Calculated properties

α-cristobalite SiO2(101) with 4.9 single silanols per nm², band of the bend of OH bonded to Si (mixed with the Si-O stretch of OH bonded to Si; motion of the slab's own bonds; the higher in wavenumber of 2 such; 2 modes per cell) at the reacting site before the step O-SiMe3* + HfCl4 → O-HfCl3* + SiMe3Cl (earlier: SiMe3(NMe2) binds at O-H and loses NMe2 as HNMe2), 1.6 nm² cell by rev-vdW-DF2 (remark: such values missed their lab check in r2SCAN+rVV10) -> intensity-weighted mean harmonic frequency 965 cm⁻¹
amorphous oxide with a metal composition of In:Ga:Zn = 4:1:1, In atom (bonded to 5 O; to 6 O without the defect; 2.54 Å from the defect) at an O vacancy (charge +2; the missing O was bonded to 3 In; nearest metals In at 2.3 Å, In at 2.5 Å, In at 2.8 Å, In at 3.0 Å and In at 3.1 Å) by DFT-r2SCAN (remark: such values missed their lab check, which had only other elements; a learned potential made the glass) -> indium-115 quadrupolar coupling C_Q 128 MHz, ηQ 0.57
pristine TiN(100), one impact of a neutral 15 eV Ar atom, normal incidence, impact line 1.08 Å from a top N atom and 1.12 Å from a Ti atom 0.2 Å below the top, slab at 0 K by r2SCAN molecular dynamics (remark: not checked against measurements; one trajectory, not a mean) -> reflected Ar kinetic energy 3.96 eV, percentage of initial kinetic energy retained by the reflected argon 26.4 %, angle of emergence of the backscattered Ar from the normal 16 deg, angle between the incoming and outgoing velocity vectors of the reflected argon 164 deg
MoSi2 (space group P6222), C40-type, sheared along [01-10] on the (0001) plane, remaining stresses relaxed to zero by DFT-r2SCAN (remark: treated as a metal, though r2SCAN gives it a small gap) -> stored elastic energy under 1.4% shear deformation 1.3 meV/atom, stored elastic energy under 3.5% shear deformation 8.0 meV/atom, stored elastic energy under 7% shear deformation 31.7 meV/atom, stored elastic energy under 10.5% shear deformation 70.5 meV/atom, stored elastic energy under 14% shear deformation 123.5 meV/atom, stored elastic energy under 17.5% shear deformation 189.0 meV/atom
Al2O3/Al0.25Ga0.75N(0001), Ga atom (bonded to 1 H at 1.66 Å, 3 N at 1.97 to 2.04 Å and 1 O at 2.01 Å; bonded to the added H; 0.8 Å into the Al0.25Ga0.75N from the interface at the Ga face (0001) of Al0.25Ga0.75N) at interstitial H (charge -1; 0.3 Å into the amorphous Al2O3 from the interface at the Ga face (0001) of Al0.25Ga0.75N) in a stack by DFT-HSE06 (remark: one small model of the interface; the glass has partly ordered) -> IAO-derived net atomic charge q(Ga) in the ground state 0.88 e
clean rutile SnO2(110) slab, ordered monolayer of the phosphonic acid C7H9O3P (R-PO(OH)2 → RPO3H* + H*, R = benzyl, H* on a surface anion), 4.66 × 10¹⁴ molecules/cm², 2 per cell by BEEF-vdW on rev-vdW-DF2 geometries (remark: not checked against measurements; sensitive to the slab's thickness; not every molecule is bonded to the surface; a proton has passed between the heads, so the equation gives their average form) -> grafting energy per molecule from the vapour onto the ungrafted surface (favourable when negative) -2.22 eV
m-ZrO2, C incorporated on the O sublattice adjacent to N incorporated on the O sublattice, charge +3, on the O site with 3 Zr at 2.05 to 2.16 Å, atom: Zr with 5 O at 2.02 to 2.12 Å, 1 N at 2.37 Å and 1 C at 2.49 Å, 2.4 Å from the defect by PBEsol ΔSCF on r2SCAN geometries (remark: such values missed their lab check, which had only other elements) -> ΔEB(Zr 3d) relative to the perfect crystal 0.75 eV
amorphous oxide with a metal composition of In:Ga:Zn = 2:3:1, O atom (bonded to 2 In and 1 Zn; 3.68 Å from the defect) at interstitial H (charge -1; as a hydroxyl; nearest metals Ga at 2.3 Å, Zn at 2.5 Å, Zn at 2.8 Å, Ga at 2.9 Å and In at 2.9 Å) by DFT-r2SCAN (remark: not checked against measurements; a learned potential made the glass; it may ionize in a larger cell; metals trap two of the electrons, and in HSE06 such forms are almost never as stable as charge +1; without the cell's charged background, about 0.2 eV higher per unit of positive charge; with the core hole its sign may differ) -> initial-state ΔBE(O 1s) vs. the O mean in the defect-free film -0.54 eV, initial-state O 1s core-level binding energy shift relative to the same atom in the defect-free structure -0.12 eV
hydroxylated m-HfO2(001) with 7.6 bridging OH/nm², band of the O-H stretch of hydrogen-bonded OH bonded to two Hf (the 3rd highest in wavenumber of 3 such; one mode per cell) at the reacting site before the step O-H* + (O)2HfCl2* → (O)3HfCl* + HCl (earlier: HfCl4 binds at O-H and loses Cl as HCl, then the grafted group loses Cl as HCl to another O-H; one surface proton had also moved), A_cell = 1.1 nm² by rev-vdW-DF2 (remark: such values missed their lab check in r2SCAN+rVV10) -> harmonic wavenumber 2865 cm⁻¹
Ir (space group Fm-3m), brittle cleavage along a (111) sheet of Pd solutes occupying Ir lattice sites, Pd coverage 3.91 atoms nm⁻² or 1 per 4 primitive 1×1 cells, no net cell charge, cleavage through a 2.22 Å interlayer gap, Pd on the relaxed free surface after separation by DFT-r2SCAN -> QTAIM atomic charge q(Pd) 0.03 e, shortest palladium-iridium distance 2.723 Å, z(Pd) − z(topmost host atom) 0.16 Å
P at the coincidence interface of Ru(0001) with two sheets of graphene, one solute atom per 0.82 nm², matched at 13:16 surface cells, rotated by 13.9°, graphene strained by -1% and -1% by RPBE+D4 (remark: the same calculation in r2SCAN missed its lab check; an idealized interface, with no sites tried inside the graphene; its dispersion energy is unsure; its electronic state is unsure) -> solute-induced change in the work of separation per solute atom in the Rice-Wang model, solute on the Ru side after fracture (negative = embrittling) -0.22 eV
non-centrosymmetric orthorhombic Pca21 HfO2 with S on 3.12% of the anion positions, Hf32O62S2 cell at its equilibrium lattice parameters by r2SCAN+rVV10 -> cell volume per cation 33.63 Å3, average anion off-centering along the polar direction, relative to the fluorite sites 0.321 Å